DFT results

NaCaP [F4̄3m]; PBE; cell volume per atom 26.0 Å³ per atom